First-principles data

## 4H-SiC(000-1), with one H on each top C atom, after adsorbing 24.4 O per nm², reaction H2O(g) → O(surface) + H2(g), 0.98 nm² cell
HSE06//r2SCAN+rVV10 results
remark: r2SCAN+rVV10 missed its lab check on metals; a rebuilt layer, which a real surface needn't reach; on the hexagonally stacked one of this polytype's two terraces
avg. reaction energy, zero to current coverage: -0.40 eV

## interstitial H near the interface of SiO2 on 4H-SiC(11-20), 0.1 Å into the amorphous SiO2 from interface 1, bonded to 1 C at charge +1, bonded to 2 Si at charge -1
r²SCAN results
remark: one site in one model; the same calculation in HSE06 missed its lab check
thermodynamic charge-state transition energy (+1/0) measured from the valence band top of 4H-SiC: 1.46 eV

## iridium oxide (P42/mnm), Li diffusing by the vacancy mechanism, on the Ir sublattice, in a pair with one Ir vacancy
r²SCAN results
remark: not checked against measurements; a structure wasn't relaxed in its final electronic state
solute–vacancy binding energy (positive = attractive): 0.03 eV

## Ta(CH3O)2(NH2)* decomposition to Ta(CH3O)(NH2)* and CH3O* over the N-terminated (10-11) facet of epsilon-TaN
harmonic transition-state theory on optB88-vdW//rev-vdW-DF2 results
remark: the same calculation in rev-vdW-DF2 missed its lab check on barriers
log10 kf(200 °C) in s⁻¹: 8.1
log10 kf(300 °C) in s⁻¹: 9.1
log10 kf(400 °C) in s⁻¹: 9.7
log10(k_rev/s⁻¹) at 300 °C, per site at unit coverages: 5.0